Crystal	System	Theory	Remark	Result
a-GaZnO (Ga:Zn = 5:1)	O atom (bonded to 2 Ga and 1 Zn; 2.67 Å from the defect) at an O vacancy (charge 0; the missing O was bonded to 2 Ga and 1 Zn; nearest metals Ga at 1.6 Å, Ga at 1.6 Å, Zn at 2.3 Å, Ga at 2.9 Å and Ga at 3.2 Å)	HSE06 on r2SCAN geometries	such values missed their lab check; a learned potential made the glass	quadrupole coupling C_Q of ¹⁷O 5.89 MHz
a-InGaO (In:Ga = 2:1)	O atom (bonded to 2 In and 2 Ga at 1.84 to 2.52 Å), defect-free, quenched sample 8	LAK on r2SCAN geometries	such values missed their lab check; a learned potential made the glass	quadrupole coupling C_Q of ¹⁷O -3.80 MHz
amorphous Ga-Zn oxide (Ga:Zn = 1:1)	O atom (bonded to 1 Ga and 3 Zn; 2.92 Å from the defect) at interstitial H (charge -1; as a hydroxyl; nearest metals Zn at 2.2 Å, Zn at 2.5 Å, Ga at 2.7 Å, Ga at 2.8 Å and Ga at 3.0 Å)	LAK on r2SCAN geometries	such values missed their lab check; a learned potential made the glass; metals trap two of the electrons	quadrupole coupling C_Q of ¹⁷O 2.83 MHz
amorphous phase of In-Ga-Zn-O with 1:2:1 cation stoichiometry	O atom (bonded to 2 In and 2 Ga at 1.92 to 2.52 Å), defect-free, quenched sample 8	LAK on r2SCAN geometries	such values missed their lab check; a learned potential made the glass	quadrupole coupling C_Q of ¹⁷O -3.85 MHz
reduced-density amorphous InGaZnO4 (ρ = 5.24 g cm⁻³)	O atom (bonded to 2 In and 1 Ga; 3.04 Å from the defect) at an O vacancy with one H 3.9 Å away (charge -1; as H on metal; the missing O was bonded to 2 In and 1 Ga; the metals nearest to the vacant site are In at 1.6 Å, In at 2.0 Å, In at 2.9 Å, In at 3.5 Å and Ga at 3.5 Å)	DFT (r2SCAN)	such values missed their lab check; a learned potential made the glass; metals trap two of the electrons, and in HSE06 such forms are almost never as stable as charge +1	quadrupole coupling C_Q of ¹⁷O 3.64 MHz; field-gradient asymmetry η 0.28
a-InGaO (In:Ga = 1:5)	O atom (bonded to 3 Ga; 3.49 Å from the defect) at an O vacancy (charge 0; the missing O was bonded to 3 Ga; nearest metals Ga at 1.5 Å, Ga at 1.6 Å, Ga at 2.1 Å, Ga at 3.3 Å and Ga at 3.4 Å)	LAK on r2SCAN geometries	such values missed their lab check; a learned potential made the glass	quadrupole coupling C_Q of ¹⁷O 4.47 MHz
amorphous phase of In-Ga-Zn-O with 2:3:1 cation stoichiometry	O atom (bonded to 2 Ga and 1 Zn; 3.03 Å from the defect) at interstitial H (charge +1; as a hydroxyl; nearest metals Ga at 2.3 Å, Ga at 2.5 Å, Ga at 2.5 Å, Ga at 2.9 Å and Zn at 3.0 Å)	DFT (r2SCAN)	such values missed their lab check; a learned potential made the glass; includes a lasting rearrangement of the glass	quadrupole coupling C_Q of ¹⁷O 5.08 MHz; field-gradient asymmetry η 0.43
amorphous phase of In-Ga-Zn-O with 1:4:1 cation stoichiometry	O atom (bonded to 3 Ga; 2.81 Å from the defect) at an O vacancy with one H 2.6 Å away (charge -1; as H on metal; the missing O was bonded to 1 In and 2 Ga; the metals nearest to the vacant site are Ga at 1.4 Å, In at 1.9 Å, Ga at 2.1 Å, Zn at 3.1 Å and Ga at 3.4 Å)	LAK on r2SCAN geometries	such values missed their lab check; a learned potential made the glass; metals trap two of the electrons, and in HSE06 such forms are almost never as stable as charge +1	quadrupole coupling C_Q of ¹⁷O 3.94 MHz
a-InZnO (In:Zn = 5:1)	O atom (bonded to 4 In; to 3 In without the defect; 2.83 Å from the defect) at an O vacancy with one H 2.8 Å away (charge -1; as H on metal; the missing O was bonded to 3 In; the metals nearest to the vacant site are In at 1.5 Å, In at 1.9 Å, In at 2.3 Å, In at 2.8 Å and In at 3.4 Å)	HSE06 on r2SCAN geometries	such values missed their lab check; a learned potential made the glass; metals trap two of the electrons, and in HSE06 such forms are almost never as stable as charge +1	quadrupole coupling C_Q of ¹⁷O -2.33 MHz
amorphous phase of In-Ga-Zn-O with 10:1:1 cation stoichiometry	O atom (of a hydroxyl; neighbours In at 2.14 Å (which has 6 O), In at 2.25 Å (6 O), In at 2.30 Å (6 O); H at 0.989 Å; 0.99 Å from the defect) at interstitial H (charge +1; as a hydroxyl; nearest metals In at 2.4 Å, In at 2.6 Å, In at 2.7 Å, In at 2.8 Å and In at 3.1 Å)	DFT (r2SCAN)	such values missed their lab check; a learned potential made the glass; the sign means little, as η is near 1	quadrupole coupling C_Q of ¹⁷O 4.97 MHz; field-gradient asymmetry η 0.98
a-InZnO (In:Zn = 1:2)	O atom (bonded to 3 Zn; 3.15 Å from the defect) at interstitial H (charge -1; as H on metal; nearest metals Zn at 1.8 Å, In at 2.0 Å, In at 2.1 Å, Zn at 2.9 Å and Zn at 2.9 Å)	LAK on r2SCAN geometries	such values missed their lab check; a learned potential made the glass; usually not the lowest form at this charge; includes a lasting rearrangement of the glass	quadrupole coupling C_Q of ¹⁷O 3.71 MHz
amorphous In-Ga-Zn oxide (In:Ga:Zn = 2:1:3)	O atom (bonded to 1 Ga and 3 Zn at 1.96 to 2.03 Å), defect-free, quenched sample 6	LAK on r2SCAN geometries	such values missed their lab check; a learned potential made the glass	quadrupole coupling C_Q of ¹⁷O -3.07 MHz
a-GaZnO (Ga:Zn = 2:1)	O atom (bonded to 2 Ga and 1 Zn at 1.81 to 1.98 Å), defect-free, quenched sample 7	LAK on r2SCAN geometries	such values missed their lab check; a learned potential made the glass	quadrupole coupling C_Q of ¹⁷O 5.05 MHz
a-InGaO (In:Ga = 3:1)	O atom (bonded to 4 In at 2.13 to 2.30 Å), defect-free, quenched sample 5	r2SCAN with semicore states	such values missed their lab check; a learned potential made the glass	quadrupole coupling C_Q of ¹⁷O -2.28 MHz
a-GaZnO (Ga:Zn = 1:5)	O atom (bonded to 4 Zn; 2.77 Å from the defect) at interstitial H (charge -1; as a hydroxyl; nearest metals Zn at 2.4 Å, Zn at 2.5 Å, Zn at 2.6 Å, Zn at 2.6 Å and Zn at 2.8 Å)	HSE06 on r2SCAN geometries	such values missed their lab check; a learned potential made the glass; it may ionize in a larger cell; metals trap two of the electrons, and in HSE06 such forms are almost never as stable as charge +1; includes a lasting rearrangement of the glass	quadrupole coupling C_Q of ¹⁷O 4.13 MHz
amorphous In-Ga-Zn oxide (In:Ga:Zn = 4:1:1)	O atom (bonded to 4 In; 3.57 Å from the defect) at an O vacancy (charge 0; the missing O was bonded to 3 In; nearest metals In at 1.5 Å, In at 2.3 Å, In at 2.8 Å, In at 3.8 Å and In at 3.9 Å)	DFT (r2SCAN)	such values missed their lab check; a learned potential made the glass; includes a lasting rearrangement of the glass	quadrupole coupling C_Q of ¹⁷O -1.52 MHz; field-gradient asymmetry η 0.35